rev-vdW-DF2 run on N₂O on Ru(0001) with 9.8 preadsorbed CO per nm², periodic surface cell of 1.02 square nanometres (remark: this method missed its lab check on clean surfaces) finished: E_ads (negative if bound) = -0.82 eV
rev-vdW-DF2 run on I* on EtCp-precovered Rh(111) (1.9 EtCp/nm²), periodic surface cell of 1.57 square nanometres (remark: this method missed its lab check on clean surfaces) finished: E_ads (negative if bound) = -3.29 eV
RPBE//rev-vdW-DF2 run on CH₃OH on Mo(321) with 2.7 preadsorbed CH₂CHCH₂ per nm², periodic surface cell of 1.11 square nanometres (remark: the same calculation in rev-vdW-DF2 missed its lab check on clean surfaces) finished: E_ads (negative if bound) = 0.11 eV, coverage-induced change in adsorption energy from the clean surface (positive if weaker) = 0.56 eV
optB88-vdW//rev-vdW-DF2 run on SiH(CH₃)₃ on the Ir(111) surface at a hexafluoroacetylacetonate precoverage of 1.9 nm⁻², 1.61 nm² cell, hfac: hexafluoroacetylacetonate (remark: the same calculation in rev-vdW-DF2 missed its lab check on clean surfaces) finished: E_ads (negative if bound) = -0.70 eV